Calculated properties

With PBEsol+DMFT, we obtain for rhombohedral lanthanum vanadium nickel oxide La<sub>2</sub>VNiO<sub>6</sub> in R-3 (under biaxial strain of +1% in the (0001) plane, other dimensions fixed) (remark: not the ground state) a max. long-lived d moment (PM state) of 1.847 μB and a largest instantaneous d-shell magnetic moment of 1.897 μB.
With r²SCAN+rVV10, we obtain for 1T-HfSe<sub>2</sub> in P-3m1 (+4.5% strain along [1-100], no Poisson relaxation) a CBM effective mass of 0.51 m0.
With LAK, we obtain for C16H10ZnN4O2 in P-1 (at 3 GPa) (remark: doubtful) a CBM effective mass of 5.98 m0.
Calculations on Pb3CdSSe3 in P4mm with WC yield a calculated band gap of 0.00 eV.
Calculations on triclinic In<sub>12</sub>C<sub>2</sub>P<sub>3</sub>N in P1 (under biaxial strain of +1.2% in the (001) plane) with HSE06 hybrid DFT yield a density of electronic states g(E) within roughly 0.4 eV on either side of the Fermi level of 0.217 states/eV per atom, an E<sub>strain</sub> of 1.517 meV per atom and a half-trace of the in-plane stress tensor (compression negative) of 1.016 GPa.
With SOGGA, we obtain for tetragonal SnBa<sub>2</sub>GeO<sub>6</sub> in P4/mmm (lattice parameters set to Ba<sub>2</sub>SnPbO<sub>6</sub> values) a calculated band gap of 0.00 eV.
Calculations on orthorhombic SiS<sub>2</sub> (under biaxial strain of -4.5% in the (010) plane, other dimensions fixed) with PBEsol+D3 (remark: doubtful: it relaxed to a cell whose proportions differ from the given one's by over 8%) yield an E<sub>strain</sub> of 25.26 meV per atom and a half-trace of the in-plane stress tensor (compression negative) of -3.917 GPa.
With HSE06 hybrid DFT, we obtain for monoclinic ordered Ta<sub>0.3</sub>Nb<sub>0.7</sub> in C2/m (under biaxial strain of -0.5% in the (010) plane) a calculated band gap of 0.00 eV.
Experimentally, Ga2Te3 (F-43m) has a band gap of 1.1 eV (298 K). Calculations on orthorhombic gallium telluride Ga<sub>2</sub>Te<sub>3</sub> in Imm2 with CAM-B3LYP (remark: doubtful) yield a calculated band gap of 3.48 eV.
With r2SCAN meta-GGA, we obtain for rhombohedral Li<sub>3</sub>SbS<sub>3</sub> in R-3 (under biaxial strain of -2% in the (0001) plane) an average volume per atom of 20.4 Å³ per atom.
Calculations on orthorhombic calcium nitride CaN<sub>6</sub> in Fddd (under biaxial strain of -2.4% in the (100) plane) with HSE06 hybrid DFT yield a calculated band gap of 4.66 eV.
Calculations on orthorhombic zinc zirconium oxide ZnZrO<sub>3</sub> in Pnma with rigid-ion Morse (force field) (remark: without LO-TO splitting) yield a highest phonon wavenumber at q = 0 (without LO–TO splitting) of 853 1/cm.
With WC, we obtain for Cd2PbSe2Te in P3m1 (remark: doubtful: it includes the strain energy of another functional's geometry) a formation energy per atom of -0.32 eV/atom.
Calculations on tetragonal Lu-Hg-Sn compound LuHgSn<sub>2</sub> in P4/nmm with r²SCAN-L (remark: doubtful: it includes the strain energy of another functional's geometry) yield a formation energy per atom of -0.25 eV/atom.
With r²SCAN+rVV10, we obtain for Cr7Sn in Pm-3 a density of electronic states g(E) within roughly 0.2 eV on either side of the Fermi level of 0.957 states/eV per atom.
Calculations on orthorhombic zirconium tin nitride Zr<sub>3</sub>SnN in Cmcm with r2SCAN meta-GGA yield a Debye temperature Θ<sub>D</sub> from the average sound velocity of 393.1 K.
With MS0, we obtain for rhombohedral Ga<sub>4</sub>PBi<sub>3</sub> in R3m (lattice parameters set to Ga<sub>4</sub>AsBi<sub>3</sub> values) a density of electronic states g(E) within roughly 0.2 eV on either side of the Fermi level of 0.112 states/eV per atom.
With PET-OMAD-S (machine-learned potential), we obtain for TiAl2 in Pmmn (+1.5% biaxial strain in the (001) plane, other dimensions held) an E<sub>strain</sub> of 5.149 meV per atom and a half-trace of the in-plane stress tensor (compression negative) of 3.029 GPa.
Calculations on a sheet of SnS2 (-2.4% biaxial strain in its plane) with PET-OMAD-S (machine-learned potential) yield an E<sub>strain</sub> of 12.83 meV per atom and an average in-plane stress (tensile positive) of -2.364 N/m.
Calculations on rhombohedral ZnMg<sub>3</sub>STe<sub>3</sub> in R3m with DFT (PBEsol) yield a bulk modulus K of 43 GPa.
With rVV10, we obtain for orthorhombic GeH<sub>3</sub>Cl in Cmc2<sub>1</sub> (remark: doubtful) a hole effective mass m<sub>h</sub>* harmonically averaged over directions of 1.322 m0.
With r²SCAN+SOC, we obtain for tetragonal barium gold lead arsenide Ba<sub>2</sub>Au<sub>3</sub>Pb<sub>4</sub>As in P-4m2 an average volume per atom of 28.8 Å³ per atom.
With BEEF-vdW, we obtain for Fe4CoSi2 in R-3m (on the lattice of Fe4CoGe2) a magnetic moment of 1.21 μB/atom.
With HSE06 hybrid DFT, we obtain for rhombohedral titanium bismuth iron oxide TiBi<sub>2</sub>FeO<sub>6</sub> in R3 a formation energy per atom of -1.82 eV/atom.